formula; symmetry; theory; distance to the next valence band [eV]
monoclinic DyErY2N4; #10; r²SCAN; 0.00
NaTmS2; R-3m; r²SCAN; 0.00
Sc2(SeO3)3·3H2O; R3c; r²SCAN; 0.00
trigonal La2GeBrCl; #156; r2SCAN+rVV10; 0.00
tetragonal magnesium germanium diphosphide (MgGeP2); #115; r²SCAN; 0.00
SrTeSe2; Pm; r2SCAN+rVV10; 0.45
monoclinic Pb2SnCl8; #12; r2SCAN+rVV10; 0.00
LaGeSbO6; P312; r²SCAN; 0.04
monoclinic CsAuSnSe3; #12; r2SCAN+rVV10; 0.04
monoclinic ordered Cs1.5Li0.5ThS3; #12; r2SCAN+rVV10; 0.00
tetragonal ZnInAlTe4; #82; r2SCAN+rVV10; 0.00
monoclinic Hg3SnTe2F6; #12; r2SCAN+rVV10; 0.06
monoclinic RbK5F6; #12; r²SCAN; 0.00
rhombohedral Ag3AuO2; #166; r²SCAN; 0.00
tetragonal RbBa2BiO; #123; r2SCAN+rVV10; 0.00
orthorhombic Sr5Sn2As6; #55; r2SCAN+rVV10; 0.00
rhombohedral Sn3As2Te2S4; #166; r2SCAN+rVV10; 0.47
KTbTeSe; R3m; r2SCAN+rVV10; 0.00
monoclinic C7H4S3; #15; r2SCAN+rVV10; 0.00
monoclinic TmP5O14; #15; r²SCAN; 0.00
C24H34Cl4N2O4Ti; P-1; r2SCAN+rVV10; 0.06
TlH2AsO4; Fdd2; r²SCAN; 0.00
Li6WP4; P63mc; r²SCAN; 0.18
C7H6Cu2I2N2; P21/c; r2SCAN+rVV10; 0.00